DFT results

When ordered BeTe0.75Se0.25 (space group Amm2, #38) is calculated with HSE (remark: without LO-TO splitting), the highest optical phonon frequency at Γ is 535 cm^-1.
We ran DFT-LDA on Pb4Se2STe (space group Pm) (remark: doubtful: it relaxed to a cell whose proportions differ from the given one's by over 8%; without LO-TO splitting) and found that its highest optical phonon frequency at Γ is 195 cm^-1.